1. rhombohedral InTi₃Se₆ (R3̄): r2SCAN+rVV10 electric field gradient Vzz at In -4.36 ×10²¹ V/m², In-site field-gradient asymmetry parameter 0.00, modulus of the indium nuclear quadrupole coupling e²Qq/h 81.4 MHz, maximum indium nuclear quadrupole resonance (NQR) frequency 13.6 MHz, electric field gradient Vzz at Se 2.74 ×10²¹ V/m², Se-site field-gradient asymmetry parameter 0.16
2. trigonal Cs₂CeCl₆ (dicesium cerium hexachloride) (P3̄m1): r2SCAN+rVV10 electric field gradient Vzz at Cl 3.51 ×10²¹ V/m², Cl-site field-gradient asymmetry parameter 0.38, modulus of the chlorine nuclear quadrupole coupling e²Qq/h 6.92 MHz, maximum chlorine nuclear quadrupole resonance (NQR) frequency 3.55 MHz
3. tetragonal La₄NiZn₃ (P4/mmm): r²SCAN electric field gradient Vzz at Ni -0.64 ×10²¹ V/m², Ni-site field-gradient asymmetry parameter 0.00, modulus of the nickel nuclear quadrupole coupling e²Qq/h 2.49 MHz, maximum nickel nuclear quadrupole resonance (NQR) frequency 1.25 MHz
4. trigonal TlSrIO₆ (P3̄1c): r²SCAN electric field gradient Vzz at I 1.63 ×10²¹ V/m², I-site field-gradient asymmetry parameter 0.00, modulus of the iodine nuclear quadrupole coupling e²Qq/h 27.1 MHz, maximum iodine nuclear quadrupole resonance (NQR) frequency 8.12 MHz, electric field gradient Vzz at O 13.7 ×10²¹ V/m², O-site field-gradient asymmetry parameter 0.58
5. monoclinic PdCu₂AgAu (C2/m): r²SCAN electric field gradient Vzz at Pd -1.35 ×10²¹ V/m², Pd-site field-gradient asymmetry parameter 0.48, modulus of the palladium nuclear quadrupole coupling e²Qq/h 21.5 MHz, maximum palladium nuclear quadrupole resonance (NQR) frequency 6.19 MHz, electric field gradient Vzz at Ag 1.47 ×10²¹ V/m², Ag-site field-gradient asymmetry parameter 0.47
6. La2EuS4 (I-42d): r²SCAN electric field gradient Vzz at La 6.92 ×10²¹ V/m², La-site field-gradient asymmetry parameter 0.36, modulus of the lanthanum nuclear quadrupole coupling e²Qq/h 34.5 MHz, maximum lanthanum nuclear quadrupole resonance (NQR) frequency 7.29 MHz, electric field gradient Vzz at Eu 6.48 ×10²¹ V/m², Eu-site field-gradient asymmetry parameter 0.00
7. orthorhombic LaYNiRh (Amm2): r²SCAN electric field gradient Vzz at Ni 4.53 ×10²¹ V/m², Ni-site field-gradient asymmetry parameter 0.64, modulus of the nickel nuclear quadrupole coupling e²Qq/h 17.7 MHz, maximum nickel nuclear quadrupole resonance (NQR) frequency 9.45 MHz, electric field gradient Vzz at Rh -5.16 ×10²¹ V/m², Rh-site field-gradient asymmetry parameter 0.24
8. orthorhombic CoIrGe (Pnma): r²SCAN electric field gradient Vzz at Co 2.78 ×10²¹ V/m², Co-site field-gradient asymmetry parameter 0.52, modulus of the cobalt nuclear quadrupole coupling e²Qq/h 28.3 MHz, maximum cobalt nuclear quadrupole resonance (NQR) frequency 5.89 MHz, electric field gradient Vzz at Ge 7.78 ×10²¹ V/m², Ge-site field-gradient asymmetry parameter 0.09
9. sillenite bismuth silicon oxide: r²SCAN electric field gradient Vzz at Bi -63.2 ×10²¹ V/m², Bi-site field-gradient asymmetry parameter 0.18, modulus of the bismuth nuclear quadrupole coupling e²Qq/h 645 MHz, maximum bismuth nuclear quadrupole resonance (NQR) frequency 107 MHz, electric field gradient Vzz at Si 0.00 ×10²¹ V/m²
10. orthorhombic ordered Hf₀.₅Zr₀.₅Nb (Cmm2): r²SCAN electric field gradient Vzz at Hf -5.44 ×10²¹ V/m², Hf-site field-gradient asymmetry parameter 0.92, modulus of the hafnium nuclear quadrupole coupling e²Qq/h 443 MHz, maximum hafnium nuclear quadrupole resonance (NQR) frequency 86.3 MHz, electric field gradient Vzz at Zr -5.38 ×10²¹ V/m², Zr-site field-gradient asymmetry parameter 0.06
11. rhombohedral BaMgAgAl (R3m): r²SCAN electric field gradient Vzz at Ba -12.8 ×10²¹ V/m², Ba-site field-gradient asymmetry parameter 0.00, modulus of the barium nuclear quadrupole coupling e²Qq/h 73.1 MHz, maximum barium nuclear quadrupole resonance (NQR) frequency 36.6 MHz, electric field gradient Vzz at Mg 2.90 ×10²¹ V/m², Mg-site field-gradient asymmetry parameter 0.00
12. tetragonal BaMg₂PtGe (I4mm): r²SCAN electric field gradient Vzz at Ba 10.8 ×10²¹ V/m², Ba-site field-gradient asymmetry parameter 0.00, modulus of the barium nuclear quadrupole coupling e²Qq/h 61.6 MHz, maximum barium nuclear quadrupole resonance (NQR) frequency 30.8 MHz, electric field gradient Vzz at Mg 0.86 ×10²¹ V/m², Mg-site field-gradient asymmetry parameter 0.45
13. K2AgMnBr6 (P21/c): r2SCAN+U+rVV10 electric field gradient Vzz at Mn 1.11 ×10²¹ V/m², Mn-site field-gradient asymmetry parameter 0.59, modulus of the manganese nuclear quadrupole coupling e²Qq/h 8.85 MHz, maximum manganese nuclear quadrupole resonance (NQR) frequency 2.51 MHz
14. tetragonal ScRhZn₂ (I4/mmm): r²SCAN electric field gradient Vzz at Sc 4.87 ×10²¹ V/m², Sc-site field-gradient asymmetry parameter 0.00, modulus of the scandium nuclear quadrupole coupling e²Qq/h 25.9 MHz, maximum scandium nuclear quadrupole resonance (NQR) frequency 5.55 MHz, electric field gradient Vzz at Rh -1.10 ×10²¹ V/m², Rh-site field-gradient asymmetry parameter 0.00
15. tetragonal SrRhAl₅ (P4/mmm): r²SCAN electric field gradient Vzz at Sr 0.85 ×10²¹ V/m², Sr-site field-gradient asymmetry parameter 0.00, modulus of the strontium nuclear quadrupole coupling e²Qq/h 6.28 MHz, maximum strontium nuclear quadrupole resonance (NQR) frequency 1.05 MHz, electric field gradient Vzz at Rh -1.58 ×10²¹ V/m², Rh-site field-gradient asymmetry parameter 0.00
16. cubic Y₂Rh₆SiB (Fm3̄m): r²SCAN electric field gradient Vzz at Y 0.00 ×10²¹ V/m², electric field gradient Vzz at Rh -0.97 ×10²¹ V/m², Rh-site field-gradient asymmetry parameter 0.00, electric field gradient Vzz at Si 0.00 ×10²¹ V/m², electric field gradient Vzz at B 0.00 ×10²¹ V/m²
17. orthorhombic NaNb₂O₄(PO₄) (P2₁2₁2₁): r²SCAN electric field gradient Vzz at Na 0.86 ×10²¹ V/m², Na-site field-gradient asymmetry parameter 0.55, modulus of the sodium nuclear quadrupole coupling e²Qq/h 2.17 MHz, maximum sodium nuclear quadrupole resonance (NQR) frequency 1.14 MHz, electric field gradient Vzz at P 1.51 ×10²¹ V/m², P-site field-gradient asymmetry parameter 0.31
18. hexagonal MgPdSn (P6̄2m): r²SCAN electric field gradient Vzz at Mg -0.49 ×10²¹ V/m², Mg-site field-gradient asymmetry parameter 0.31, modulus of the magnesium nuclear quadrupole coupling e²Qq/h 2.34 MHz, maximum magnesium nuclear quadrupole resonance (NQR) frequency 0.688 MHz, electric field gradient Vzz at Sn 14.0 ×10²¹ V/m², Sn-site field-gradient asymmetry parameter 0.43
19. orthorhombic Hf₂Rh₅Ge (Pbam): r²SCAN electric field gradient Vzz at Hf -5.47 ×10²¹ V/m², Hf-site field-gradient asymmetry parameter 0.33, modulus of the hafnium nuclear quadrupole coupling e²Qq/h 445 MHz, maximum hafnium nuclear quadrupole resonance (NQR) frequency 94.4 MHz, electric field gradient Vzz at Ge 6.20 ×10²¹ V/m², Ge-site field-gradient asymmetry parameter 0.55
20. Rh3In3Sn (R-3m): r²SCAN electric field gradient Vzz at Rh 3.29 ×10²¹ V/m², Rh-site field-gradient asymmetry parameter 0.32, electric field gradient Vzz at In 15.7 ×10²¹ V/m², In-site field-gradient asymmetry parameter 0.29, modulus of the indium nuclear quadrupole coupling e²Qq/h 292 MHz, maximum indium nuclear quadrupole resonance (NQR) frequency 48.4 MHz
21. BaPd(NO2)4·H2O (P21/c): r²SCAN electric field gradient Vzz at Ba 5.63 ×10²¹ V/m², Ba-site field-gradient asymmetry parameter 0.45, modulus of the barium nuclear quadrupole coupling e²Qq/h 32.1 MHz, maximum barium nuclear quadrupole resonance (NQR) frequency 16.6 MHz
22. orthorhombic La₅Ag₂Si₂ (Cmce): r²SCAN electric field gradient Vzz at Ag 5.81 ×10²¹ V/m², Ag-site field-gradient asymmetry parameter 0.26, electric field gradient Vzz at Si 2.44 ×10²¹ V/m², Si-site field-gradient asymmetry parameter 0.35
23. monoclinic NaMoSi₂O₆ (C2/c): r2SCAN+U electric field gradient Vzz at Na 1.28 ×10²¹ V/m², Na-site field-gradient asymmetry parameter 0.22, modulus of the sodium nuclear quadrupole coupling e²Qq/h 3.21 MHz, maximum sodium nuclear quadrupole resonance (NQR) frequency 1.62 MHz, electric field gradient Vzz at Mo -14.5 ×10²¹ V/m², Mo-site field-gradient asymmetry parameter 0.01
24. tetragonal Ag₂ZnSnS₄ (AZTS) (I4̄2m): r²SCAN electric field gradient Vzz at Ag -6.06 ×10²¹ V/m², Ag-site field-gradient asymmetry parameter 0.00, electric field gradient Vzz at Zn 1.17 ×10²¹ V/m², Zn-site field-gradient asymmetry parameter 0.00, modulus of the zinc nuclear quadrupole coupling e²Qq/h 3.44 MHz, maximum zinc nuclear quadrupole resonance (NQR) frequency 1.03 MHz